DFT results

## Ag<sub>2</sub>SiTe<sub>3</sub> (Cmc2<sub>1</sub>, No. 36)
r²SCAN and r²SCAN+rVV10 results
remark: signs depend on the cell's orientation
Pockels coefficient (r33): -8.59 pm/V
Pockels coefficient (r51): 5.11 pm/V
Pockels coefficient (r13): 5.03 pm/V
Pockels coefficient (r23): 4.66 pm/V
Pockels coefficient (r42): 4.27 pm/V

## wülfingite (Zn(OH)<sub>2</sub>)
DFT (r2SCAN) results
electron Frohlich coupling: 2.05
electron polaron binding: 124 meV
electron polaron mass: 0.64 m_e
hole Frohlich coupling: 5.93
mean longitudinal polar phonon: 59 meV

## L12 LaTl<sub>3</sub> (Pm-3m, No. 221)
DFT (r2SCAN) results
superconducting gap: 0.19 meV
gap spread: 20 %
London penetration depth: 44 nm
coherence length: 540 nm
Sommerfeld coefficient with phonon enhancement: 8.4 mJ/(K² mol of formula units)
states of both spins at Fermi level: 0.55 per eV per atom

## Ca3Al3N5 (P-1)
DFT (r2SCAN) results
highest phonon frequency: 872 cm-1
highest longitudinal phonon frequency at gamma: 872 cm-1
mean phonon frequency: 408 cm-1
Debye temperature of the mean phonon frequency: 782 K
widest phonon gap: 0 cm-1
zero point energy: 75.9 meV/atom

## Er<sub>3</sub>NiGaS<sub>7</sub> (P6<sub>3</sub>, No. 173), at 600 kelvin
DFT (r2SCAN) results
lattice thermal conductivity: 0.93 W/(m K)
isotopically pure lattice thermal conductivity: 0.94 W/(m K)
lattice thermal conductivity in 100 nm grains: 0.79 W/(m K)
lattice thermal diffusivity: 0.45 mm²/s
isochoric heat capacity: 2.04 MJ/(m³ K)
heat capacity weighted anharmonic linewidth percent of frequency: 4.7

## HgGeSe (P3m1, No. 156), p-type transport
r²SCAN + spin-orbit coupling results
remark: The undoped crystal's own electrons and holes change the coefficient by 10 μV/K or more up to 10¹⁹ per cm³ at 300 K, up to 10²⁰ at 600 K and up to 10²⁰ at 900 K, and the second set's often at heavier doping and lower temperature too. Those values, of which some even have their sign reversed, hang on the gap, and on giving electrons and holes the same relaxation time. r2SCAN usually makes a gap too narrow. HSE06 gives these bands a gap of 0.20 eV
Seebeck coefficient at 900 K (doping 1e+18 per cm³): -46 μV/K
Seebeck coefficient at 900 K (doping 1e+19 per cm³): -24 μV/K
Seebeck coefficient at 900 K (doping 1e+20 per cm³): 118 μV/K
Seebeck coefficient at 900 K (doping 1e+21 per cm³): 61 μV/K

## huntite-type DyAl<sub>3</sub>(BO<sub>3</sub>)<sub>4</sub>
DFT (r2SCAN) results
rms displacement along one axis at 298 K (Dy): 0.071 Å
rms displacement along one axis at 298 K (Al): 0.059 Å
rms displacement along one axis at 298 K (B): 0.063 Å
rms displacement along one axis at 298 K (O): 0.072 Å

## TlCd(NO<sub>2</sub>)<sub>3</sub> (R3, No. 146)
DFT (r2SCAN) results
strongest infrared line: 1284 cm-1
strongest infrared line's intensity: 2332 km/mol
total infrared intensity: 4403 km/mol
highest polar longitudinal frequency: 1383 cm-1

## Bi<sub>2</sub>ZnF<sub>8</sub> (C2/m, No. 12), p-type transport
r²SCAN + spin-orbit coupling results
highest power factor over relaxation time (300 K): 12 ×10¹⁰ W/(m K² s)
highest power factor over relaxation time (600 K): 27 ×10¹⁰ W/(m K² s)
highest power factor over relaxation time (900 K): 36 ×10¹⁰ W/(m K² s)

## ThCr2Si2-type BaNi<sub>2</sub>As<sub>2</sub>
DFT (r2SCAN) results
volume: 20.1 Å³ per atom

## Ba<sub>3</sub>Bi<sub>2</sub>FeO<sub>9</sub> (P-3m1, No. 164)
r²SCAN+U results
remark: may be too low, without LO-TO splitting
highest phonon frequency: 616 cm-1

## TlBr<sub>2</sub> (Pnna, No. 52), mobile electrons
HSE06 + spin-orbit coupling results
Seebeck coefficient at 900 K (doping 1e+18 per cm³): -622 μV/K
Seebeck coefficient at 900 K (doping 1e+19 per cm³): -426 μV/K
Seebeck coefficient at 900 K (doping 1e+20 per cm³): -242 μV/K
Seebeck coefficient at 900 K (doping 1e+21 per cm³): -91 μV/K